Calculated properties

compound, functional, remark, result, expt.
P6422 TaSi2(0001) on R-3 ZnSnF6(01-12), r²SCAN+rVV10 with HSE06 band edges, this method failed a lab check: a barrier's change between two metals on one substrate, n-type SBH 0.50 eV; p-type SBH 5.83 eV, -
Pm-3m YMg(100) on Pa-3 RuS2(100), r²SCAN+rVV10, -, smallest cross-interface atomic separation 2.48 Å; interface dipole (ID) -1.63 eV, -
film of TaB(010) (Cmcm) on Ta₂O₅(111) (C2/c), r²SCAN+rVV10, -, smallest cross-interface atomic separation 1.91 Å; interface dipole (ID) 0.25 eV, -
YPd₃–InAlP₂(110) interface, r²SCAN with HSE06 band edges, this method failed its lab check, n-type SBH 1.26 eV; p-type SBH 0.97 eV, -
V₃Sn(111) (Pm-3n)/CeO₂(111) (Fm-3m) Schottky contact, r²SCAN+rVV10 with HSE06 band edges, this method failed a lab check: a barrier's change between two metals on one substrate, n-type SBH 0.74 eV; p-type SBH 2.74 eV, -
I-42m Cu2WS4(001) on P-31m CaSb2O6(10-12), r²SCAN+rVV10 with HSE06 band edges, -, valence band offset of the film with respect to the substrate 1.75 eV; conduction band offset of the film with respect to the substrate -0.75 eV, -
Pnma LaLuO3(100) on P4mm BaTiO3(110), r²SCAN+rVV10, -, work of separation (WoS) 2.72 J/m²; smallest cross-interface atomic separation 1.98 Å; interface dipole (ID) -0.49 eV, -
amorphous Tm0.6B0.4O1.5 on Si, r²SCAN with hybrid band edges, a learned potential made the glass; this method failed its lab check; 4f levels left out, "conduction band offset (CBO, the insulator minus the semiconductor) 2.362 eV; valence band offset (VBO, barrier for holes from the semiconductor into the insulator) 3.362 eV", -
Co₂Si–GaN(000-1) interface, r²SCAN with HSE06 band edges, this method failed its lab check, n-type SBH 1.07 eV; p-type SBH 2.08 eV, -
GaAs(110) (F-43m)/CuInSe₂(110) (I-42d) heterojunction, hybrid DFT (HSE06), -, valence band offset of the film with respect to the substrate 0.17 eV, -
Pnma BiCuS2(001) on Pnnm In4Se3(010), r²SCAN+rVV10, -, work of separation (WoS) 0.27 J/m²; smallest cross-interface atomic separation 2.47 Å; interface dipole (ID) 0.43 eV, -
MnO(100) (Fm-3m)/Cu₂HgSiTe₄(001) (I-42m) heterojunction, r²SCAN+rVV10 with HSE06 band edges, -, valence band offset of the film with respect to the substrate -0.91 eV; conduction band offset of the film with respect to the substrate 1.40 eV, -
Ti₃SiC₂(0001) (P6₃/mmc)/CaMg₂N₂(0001) (P-3m1) Schottky contact, r²SCAN+rVV10 with HSE06 band edges, this method failed a lab check: a barrier's change between two metals on one substrate, n-type SBH 0.75 eV; p-type SBH 2.56 eV, -
ScP–β-Ga₂O₃(001) interface, DFT (r2SCAN), -, interface energy per unit area -2.60 J/m², -
VN(100) (Fm-3m)/BN(100) (F-43m) Schottky contact, r²SCAN+rVV10 with HSE06 band edges, this method failed a lab check: a barrier's change between two metals on one substrate, n-type SBH 4.20 eV; p-type SBH 1.59 eV, -
"Fd-3m Ge(100) on I-42d MgSiAs2(001), fit 2", hybrid DFT (HSE06), this method missed its lab check, valence band offset of the film with respect to the substrate 1.71 eV; conduction band offset of the film with respect to the substrate 0.67 eV, -
film of Co₂Si(100) (Pnma) on TeO₃(01-12) (R-3c), r²SCAN+rVV10, this method failed a lab check: work of separation, work of separation (WoS) 4.48 J/m², -
LaSe–c-BN(110) interface, DFT (r2SCAN), -, interface energy per unit area 3.22 J/m², -
Re on β-Ga2O3(001), DFT (r2SCAN), -, interface energy per unit area 2.46 J/m², -
ZnTe(110) (F-43m)/CdSe(110) (F-43m) heterojunction, r²SCAN+rVV10 with HSE06 band edges, -, valence band offset of the film with respect to the substrate 0.82 eV, "the interface of ZnTe with CdSe: valence band offset 0.7 eV (ZnTe's edge is the higher, derived from conduction offset and gaps)"
Sc impurity in Rh at T = 450 K, DFT (r2SCAN), -, Gibbs free energy of grain boundary segregation -0.507 eV; lowest site segregation energy ΔE_seg -0.604 eV; volume change per solute atom 4.113 Å^3, -
amorphous La₀.₆Y₀.₄O₀.₉₁N₀.₃₉/GaN insulator-semiconductor interface, dielectric-dependent PBE0, a learned potential made the glass, computed band-gap energy of the gate insulator 3.097 eV, -
NbTc gate on amorphous Al₂O₃, r²SCAN with HSE06 band edges, a learned potential made the glass; doubtful, p-type SBH 4.346 eV, -
NaInS₂(10-14) (R-3m)/Mg₂Ge(111) (Fm-3m) heterojunction, r²SCAN+rVV10 with HSE06 band edges, -, valence band offset of the film with respect to the substrate -2.41 eV; conduction band offset of the film with respect to the substrate -0.02 eV, -